[r2SCAN+U] orthorhombic Ba2YCr3O7 [Pmmm]: elastic constant (C11) = 288 GPa, elastic constant (C12) = 105 GPa, elastic constant (C13) = 62.7 GPa, elastic constant (C22) = 315 GPa, elastic constant (C23) = 62.4 GPa, elastic constant (C33) = 233 GPa